compound & case & functional & remark & E$_{B}$(Al 2p3/2) (adsorbate-free surface E$_{vac}$ = 0, calibrated to one experimental line) [eV] \\
\hline
amorphous Al2O3 with 7.2 F per nm² & surface Al atom (bonded to F and 4 O, and to F of the adsorbate; 1.9 Å below the adsorbate-free surface's top heavy atom) beside intact adsorbed hexafluorobutadiene, coverage 0.90 per nm² & r²SCAN ΔSCF on r²SCAN+rVV10 geometries & its lab check passed, but had no case like this; one small patch, and a learned potential made the glass; the surface is metastable, as it has a lower form; its calibration, in a metal, may not carry over & 82.06 \\